First-principles data

| Compound | Space group | System | Theory | Remark | Result | expt. |
|---|---|---|---|---|---|---|
| monoclinic InSbS$_2$Se | P2$_1$/m, no. 11 | nanosheet, 1L | PBEsol+D3 | - | IP 5.46 eV | - |
| tetragonal Ti-Ta-Ir compound Ti$_2$TaIr(110) | P4/mmm, no. 123 | t$_{film}$ = 4.4 Å | LDA | - | density of states within about 0.2 eV of the Fermi energy 1.134 states/eV per atom | - |
| orthorhombic K$_2$VCl$_3$F | Immm, no. 71 | sulfur substituting for chlorine (next to 1 V), sublattice concentration 1/15 | HSE06 | not the ground state | ΔE$_{sub}$ 1.78 eV | - |
| Mo-Ru compound MoRu$_6$ | - | film, in (001) orientation,, thickness ≈ 12 Å, indexed as {210} in the underlying cubic cell, Co substituted for the outermost Ru | PBEsol | - | mean nearest-neighbour (NN) spacing 2.531 Å; out-of-plane distance between the outermost atoms 10.45 Å; shortest interatomic distance between a substituted site and the remainder of the film 2.417 Å | - |
| IrN2 | P21/c | Cr substituting for Ir, 1 in 16 | r2SCAN | - | ΔE$_{sub}$ -1.47 eV | - |
| Ge$_2$SSe | - | neutral vacant selenium site in a sheet, calculated in a cell of 32 atoms | r2SCAN | - | IP 4.57 eV | - |
| GaAl3P2As2 | P3m1 | (11-20) surface, 5.9 Å film | PBEsol | - | γ$_{surf}$ 0.83 J m⁻² | - |
| La2Ni2O5 | P42/m | - | r2SCAN | - | electron effective mass 2.12 m₀ | - |
| trigonal rubidium chromium selenide (RbCrSe$_2$) | P-3m1, no. 164 | iodine substituting for selenium, sublattice concentration 1/18 | M05 | - | total magnetic moment per cell 28 μ_B; maximum site-projected spin moment 3.552 μ_B | - |
| IrO2 | Pa-3 | - | mBEEF | - | density of states within about 0.4 eV of the Fermi energy 0.620 states/eV per atom | - |
| fcc Fe | - | - | OFR2 | - | density of states within about 0.4 eV of the Fermi energy 1.094 states/eV per atom; spin polarisation in the vicinity of the Fermi level -59.75 %; maximum site-projected spin moment 2.622 μ_B | ordered moment 0.7 μB (γ, for Fe, neutron diffraction) |
| tetragonal Sc-Pd-Ni compound Sc$_3$PdNi$_2$(101) | P4/mmm, no. 123 | t$_{film}$ = 12.0 Å | r2SCAN | - | WF 3.49 eV | - |
| triclinic Cd$_2$SnPbAs$_2$Sb$_2$ | P1, no. 1 | - | SG4 | - | density of states within about 0.4 eV of the Fermi energy 0.127 states/eV per atom; formation energy referenced to the Cc phases of CdSnAsSb and CdPbAsSb 0.118 meV per atom | - |
| tetragonal Hf-Cu compound HfCu$_2$ | I4/mmm, no. 139 | niobium substituting for hafnium, sublattice concentration 1/9 | r2SCAN | - | a-axis lattice constant 3.238 Å; length of lattice vector c 8.396 Å; mean distance between the dopant and its 10 nearest neighbours 2.733 Å; ΔV/V (per-atom volumes) -0.760 % | - |
| monoclinic calcium aluminum oxide (CaAl$_2$O$_4$) | P2$_1$/m, no. 11 | (010) slab, t$_{film}$ = 9.4 Å | PBEsol | - | IP 5.46 eV | - |
| Y6Si2SbTe3 | P-1 | neutral Y vacancy (next to 3 Si and 3 Te), 36-atom cell | LDA | - | density of states within about 0.4 eV of the Fermi energy 0.303 states/eV per atom | - |